First-principles data

r2SCAN meta-GGA predicts that an In atom (bonded to 6 O; 2.75 Å from the defect) at interstitial H (charge +1; as a hydroxyl; nearest metals In at 2.3 Å, In at 2.6 Å, In at 2.7 Å, In at 2.7 Å and Ga at 3.0 Å) in amorphous indium gallium oxide with an atomic In:Ga ratio of 2:1 (remark: such values missed their lab check, which had only other elements; a learned potential made the glass) has a quadrupole coupling C_Q of ¹¹⁵In of 188 MHz and a field-gradient asymmetry η of 0.67.
LAK on r2SCAN geometries predicts that an In atom (bonded to 6 O at 2.05 to 2.44 Å) in amorphous In-Ga oxide (In:Ga = 1:1) (defect-free, quenched sample 6) (remark: such values missed their lab check, which had only other elements; a learned potential made the glass) has a quadrupole coupling C_Q of ¹¹⁵In of 334 MHz.